Simulation summary

crystal	space group	functional	remark	Pugh's ductility index (B/G)	longitudinal wave velocity [km s⁻¹]	transverse speed of sound [km s⁻¹]	average acoustic velocity [km s⁻¹]	Debye characteristic temperature [K]	minimum lattice thermal conductivity κ_min [W m-1 K-1]	lab value
Sb4 Zr5	P63/mcm, no. 193	DFT-r2SCAN	metallic, and in good metals electrons carry most of the heat	2.22	4.81	2.55	2.85	302	0.70	-
C4H12Br4CuN2	C2/c, no. 15	r2SCAN+rVV10	-	3.03	2.96	1.42	1.60	205	0.60	-
Ca2FePt3Si4	P-4m2	DFT-r2SCAN	metallic, and in good metals electrons carry most of the heat	2.73	4.82	2.39	2.68	310	0.80	-
Ba1 Cr1 O6 Se1	C2, no. 5	DFT-r2SCAN	-	2.58	5.82	2.94	3.30	409	1.1	-
Ag2 Ge1 Te3	Cc, no. 9	r2SCAN+rVV10	-	2.95	2.90	1.40	1.58	150	0.33	-
rubidium fluosilicate (Rb2SiF6)	Fm-3m, no. 225	DFT-r2SCAN	-	2.34	3.14	1.64	1.84	215	0.55	-
Co2 Ni1 Pt6	Fmmm, no. 69	DFT-r2SCAN	metallic, and in good metals electrons carry most of the heat	2.39	4.59	2.38	2.66	329	0.90	-
CaRu2SiAs	I4mm	DFT-r2SCAN	metallic, and in good metals electrons carry most of the heat	1.69	5.69	3.27	3.63	418	1.0	-
plutonium(II) hydride (PuH2)	Fm-3m, no. 225	DFT-r2SCAN	metallic, and in good metals electrons carry most of the heat	1.57	3.46	2.03	2.25	287	0.77	-
Al2 Ga1 Pd1	P21/m, no. 11	DFT-r2SCAN	metallic, and in good metals electrons carry most of the heat	2.79	4.94	2.44	2.74	323	0.86	-
vimsite (calcium metaborate dihydrate)	-	DFT-r2SCAN	-	1.85	7.21	4.04	4.50	666	2.1	-
Ta3V3Rh2	R32	DFT-r2SCAN	metallic, and in good metals electrons carry most of the heat	2.07	5.58	3.02	3.37	405	1.1	-
NiVO3	P-1	r2SCAN+U	-	2.16	7.75	4.15	4.64	644	1.9	-
In3 Pd2 Sc1	Pmc21, no. 26	DFT-r2SCAN	metallic, and in good metals electrons carry most of the heat	3.37	4.04	1.86	2.10	230	0.59	-
Pd9 Sc2 Zn1	P4/mmm, no. 123	DFT-r2SCAN	metallic, and in good metals electrons carry most of the heat	3.05	4.81	2.30	2.58	310	0.85	-
As2 Co1 O7 Sr1	P21/c, no. 14	r2SCAN+U	-	1.81	4.89	2.76	3.07	380	1.0	-
Al5 Ca1 Ir1	P4/mmm, no. 123	DFT-r2SCAN	metallic, and in good metals electrons carry most of the heat	1.35	6.19	3.78	4.18	473	1.1	-
ScZr5	Cm	DFT-r2SCAN	metallic, and in good metals electrons carry most of the heat	1.94	5.03	2.78	3.10	322	0.72	-
Cu8 Mg3 Y1	R3m, no. 160	DFT-r2SCAN	metallic, and in good metals electrons carry most of the heat	2.73	4.91	2.44	2.73	332	0.91	-
Nd3CuSnSe7	P63	r2SCAN+rVV10	-	2.19	3.73	1.99	2.22	225	0.50	-
Cu1 In1 S1 Se2 Ti1	Cmcm, no. 63	DFT-r2SCAN	-	1.47	3.75	2.24	2.48	270	0.61	-
SrLa5N6	C2/m	DFT-r2SCAN	metallic, and in good metals electrons carry most of the heat	3.45	4.91	2.24	2.53	285	0.75	-
Gd1 Nb2 O6	P-1, no. 2	DFT-r2SCAN	-	2.23	5.82	3.08	3.44	427	1.2	-
Fe5Pt4	I4/mmm	DFT-r2SCAN	metallic, and in good metals electrons carry most of the heat	3.08	4.59	2.18	2.46	305	0.86	-
VRu3	P63/mmc	DFT-r2SCAN	metallic, and in good metals electrons carry most of the heat	2.51	6.40	3.27	3.66	458	1.3	-
Sc8 Si1 Te3	Pm, no. 6	DFT-r2SCAN	metallic, and in good metals electrons carry most of the heat	1.54	5.46	3.22	3.57	373	0.82	-
Au2 Pd3 Sn2	C2/m, no. 12	DFT-r2SCAN	metallic, and in good metals electrons carry most of the heat	8.30	3.28	1.06	1.20	138	0.45	-
Pd1 Sn1 Ti2	P4/mmm, no. 123	DFT-r2SCAN	metallic, and in good metals electrons carry most of the heat	2.42	5.21	2.69	3.01	347	0.88	-
As4 Cl1 Cu1 S3	Pbcm, no. 57	r2SCAN+rVV10	-	1.69	2.79	1.61	1.78	184	0.40	-
aluminum orthophosphate (AlPO4)	P21, no. 4	DFT-r2SCAN	-	0.84	4.49	3.04	3.32	398	0.95	AlPO4 (α-quartz type, P3121): longitudinal speed of sound 5.29 km/s (298 K, Hill average from single-crystal constants, ultrasonic pulse), transverse speed of sound 3.55 km/s (298 K, Hill average from single-crystal constants, ultrasonic pulse), Debye temperature 492.5 K (298 K, from elastic constants, ultrasonic pulse)
B5 Cu1 O10 Tm1	Ibam, no. 72	DFT-r2SCAN	-	2.16	7.10	3.80	4.24	592	1.8	-
Pt2GeBi3	Pm	r2SCAN+rVV10	metallic, and in good metals electrons carry most of the heat	2.88	3.43	1.67	1.87	193	0.45	-